Calculations on a vacancy of Ge in diamond-cubic Ge [Fd-3m] (net spin 2 μB at charge -2 and 1 μB at charge -3) with r2SCAN (remark: the spin is unsure; one charge would lose its carrier to a band; the carrier changes its orbital on the way; depends on the cell's size; such barriers missed their lab check, and real ones can be far lower) yield a classical capture barrier from the configuration-coordinate curves (electron capture at charge -2) of 0.03 eV, a Marcus capture barrier (electron capture at charge -2) of 0.03 eV and a Marcus capture barrier (hole capture at charge -3) of 1.38 eV.

With binary-encounter-Bethe (BEB) theory on Hartree-Fock orbitals with an ωB97M-V threshold, we obtain for gaseous In(allyl)Me (name: (allyl)(methyl)indium) (remark: not checked against measurements) a total electron-impact ionization cross section at 50 eV of 14.5 Å², a total electron-impact ionization cross section at 70 eV of 15.1 Å², a total electron-impact ionization cross section at 100 eV of 14.6 Å², a total electron-impact ionization cross section at 200 eV of 11.6 Å², a total electron-impact ionization cross section at 500 eV of 6.87 Å² and a total electron-impact ionization cross section at 1000 eV of 4.20 Å².

Calculations on V(Si)–O(i) in beta-silicon nitride [P63/m, hexagonal] (charge +3, spin 1/2, about C1 symmetry, nucleus: N with 1 N at 1.35 Å and 2 Si at 1.79 to 1.89 Å, 1.35 Å from the atom with the most spin) with HSE06 yield an isotropic ¹⁴N hyperfine coupling a of 8.45 MHz, an axial ¹⁴N hyperfine coupling b (A∥ = a + 2b) of 13.5 MHz, a quadrupole coupling eQVzz/h of ¹⁴N of 5.05 MHz, a field-gradient asymmetry η of 0.55, a net spin on the atom (in its Voronoi cell) of 0.238 electrons and a net s spin on the atom (in its PAW sphere) of 0.006 electrons.

Calculations on Mn substituting for Si at the coincidence interface of C54 TiSi2(001) with Si-terminated 3C-SiC(111) (one solute atom per 0.59 nm², matched at 3:7 surface cells, rotated by 10.7°, SiC strained by 1.6% and 1%, with a the shortest axis and c the longest) with RPBE (remark: not checked against measurements; an idealized interface, with no sites tried inside the SiC) yield a segregation energy from a substitutional site in bulk TiSi2 (negative if bound) (most stable site) of -2.36 eV.

With a collision-limit estimate on PBE0-D3(BJ) with Lindemann falloff, we obtain for the gas-phase reaction CpH → Cp + H (remark: not checked against measurements) a log10 of an upper bound on the rate constant in s⁻¹ (300 °C, in 100 Pa of N2) of -12.9.

Calculations on the gas-phase ion-pair formation e⁻ + SiCl(OEt) → Si(OEt)⁺ + Cl⁻ + e⁻ with r²SCAN-D4//ωB97X-D3(BJ) (remark: not checked against measurements) yield a thermochemical threshold energy at 0 K of 7.30 eV.

Calculations on V(B) in c-boron nitride (charge -1, spin 1, about Cs symmetry, nucleus: B with 4 N at 1.52 to 1.59 Å, 1.52 Å from the atom with the most spin, mean of 4 alike) with DD-PBE0 on HSE06 geometries yield an isotropic ¹¹B hyperfine coupling a of -8.33 MHz, an axial ¹¹B hyperfine coupling b (A∥ = a + 2b) of 1.47 MHz, a quadrupole coupling eQVzz/h of ¹¹B of 0.44 MHz and a net spin on the atom (in its Voronoi cell) of -0.004 electrons.

With LC-ωPBE-D3(BJ)/SMD//B3LYP-D4, we obtain for Cl⁻-induced Sn–O bond scission in the SnO2 model cluster Sn(OH)3-OSn(OH)3 in water (3 added explicit waters, c(etchant) = 1 mol/L, via initial addition of the new group to the metal) (remark: this method missed its lab check; includes the metal's uptake of water; the metal may hold too few waters; forms with a further bridge, which can be much lower, were left out) a Gibbs energy of the reactant complex relative to the separated reactants (25 °C) of -78.3 kJ/mol, a Gibbs energy of the first transition state relative to the separated reactants (Sn-Cl forms, 25 °C) of -53.5 kJ/mol, a Gibbs energy of the intermediate relative to the separated reactants (with the bond whole and a new group other than water on the metal, 25 °C) of -107.8 kJ/mol, a Gibbs energy of the second transition state relative to the separated reactants (Sn-O breaks, 25 °C) of -61.3 kJ/mol and a Gibbs energy of the product complex relative to the separated reactants (25 °C) of -68.0 kJ/mol.

With r²SCAN+rVV10, we obtain for the reaction O-H* + SiMe2(C2H4CF3)(NMe2) → O-SiMe2(C2H4CF3)* + HNMe2 (SiMe2(C2H4CF3)(NMe2) = (dimethylamino)dimethyl(3,3,3-trifluoropropyl)silane) on OH-terminated amorphous SiO2 (4.1 OH nm⁻²) (1.45 nm² surface unit cell) (remark: this method missed its lab check on barriers; one patch of a glass that a learned potential made; the saddle may be that of another motion; the slab has a lower form) an activation barrier (from the adsorbed state) of 0.47 eV and a transition-state energy (relative to the separated reactants) of -0.69 eV.

With RPBE//r²SCAN+rVV10, we obtain for the reaction RuO4 → RuO3* + O* (dissociative adsorption) on clean (111) surface of Pt (surface cell area 1.07 nm²) (remark: r2SCAN+rVV10 missed its lab check on barriers; its electronic state is in doubt) a transition-state energy (relative to the separated reactants) of 0.40 eV and a reverse barrier of 0.48 eV.

Calculations on the initial uptake of (benzene)(1,3-cyclohexadiene)ruthenium after the inhibitor (dimethylamino)trimethylsilane (100 Pa; a full layer wherever it stays) on bare TiN(100) vs. amorphous SiO2 (4.1 OH nm⁻²) (at 10 Pa precursor) with transition-state theory on optB88-vdW//r²SCAN+rVV10 (no better than guessing on published processes) (remark: r2SCAN+rVV10 missed its lab check on sticking probabilities; first steps on ideal surfaces, not a film's selectivity; one patch of a glass that a learned potential made; the limits are for a further step that takes 1 s or no time; the slab has a lower form; this approach missed its lab check on selectivity; uptake on SiO2 is rough; uptake on TiN(100) may be too high) yield a lower limit of log10 of the uptake rate on TiN(100) over that on SiO2 (150 °C) of 36.6, a lower limit of log10 of the uptake rate on TiN(100) over that on SiO2 (250 °C) of 30.7, a upper limit of log10 of the uptake rate on TiN(100) over that on SiO2 (150 °C) of 45.8 and a upper limit of log10 of the uptake rate on TiN(100) over that on SiO2 (250 °C) of 40.0.

With scalar-relativistic PBE0, we obtain for the Os–Bi pair (neutral atoms, isolated) (lowest electronic state found, head-on collision, vs. center-of-mass energy) (remark: not checked against measurements) a distance of closest approach (at 300 eV) of 1.051 Å, a distance of closest approach (at 1000 eV) of 0.797 Å and a distance of closest approach (at 3000 eV) of 0.599 Å.